DFT results

crystal  space group  theory  remark  conduction-band effective mass [mₑ]
Ba3GeS5  P-43m  r²SCAN  -  0.66
SnSi5  Imm2  AK13  doubtful  0.33
NaGaIn2F6  R-3m  GGA-PBEsol  -  0.46
LiYRhSb  F-43m  TM  -  0.42
SnSi2Ge3N8  Pm  r2SCAN+D3(BJ)-ATM  -  0.31
Al4NP2As  P-4m2  r²SCAN  -  0.24
B5PAs3Sb  R3m  GGA-PBEsol  -  0.32
YGaCO  P63mc  GGA-PBEsol  -  0.62
RbBa2TaO5  Immm  LDA  -  1.36
Cs2SiClBr5  I4mm  TASK  -  0.79
ordered BeSn0.5Ge0.5P2  I-4  r²SCAN  -  0.35
AgGa2AsSe2  I-4m2  r²SCAN  -  0.06
Ag2PtF6  R-3  SG4  -  0.55
KNaZnS2  C2/c  HSE  -  0.29
Cu2SnO2  C2/c  r²SCAN  -  0.34
K4SnPbSe2Te2  Pm  TM  -  0.36
Ba2O2Te  C2/m  r2SCAN+D3(BJ)-ATM  -  0.43
LuCuO2  P63/mmc  r²SCAN  -  0.68
Mg3Hf2TiIr3Al3  Imm2  r²SCAN  doubtful  1.48
Ba2MgSe3  Immm  WC  -  0.41
AuAlSe2  Pccm  r2SCAN+rVV10+SOC  -  0.41
ZrSn2S6  R-3  SCAN+rVV10  -  0.52
MgGa2Se4  P-42m  SOGGA  -  0.15
Li6PO5I  F-43m  r2SCAN+D4  -  0.52